Computed values

α-cristobalite SiO$_2$(101) surface with 4.9 single silanol groups per nm², band of the C-C stretch of CH2 bonded to two C (mixed with the rock of CH2 bonded to two C; wag of CH2 bonded to two C; the highest in wavenumber of 4 such; one mode per cell) at the reacting site after the step O-H* + Ir(EtCp)(cod) → O-Ir(cod)* + EtCpH (cod = 1,5-cyclooctadiene), 1.6 nm² cell by rev-vdW-DF2 (remark: not checked against measurements; the product may have lower forms) -> infrared intensity (per cell, field normal to the surface) 0.9 km/mol